First-principles data

Crystal	Symmetry	Theory	Result
Na4Bi3VSe8	R-3m	r2SCAN + spin-orbit coupling	magnetic anisotropy energy density -0.097 MJ/m³; MAE -0.24 meV per magnetic atom
Ba4PdI4	C2/m	r2SCAN+rVV10	net spin moment 0.00 μB/atom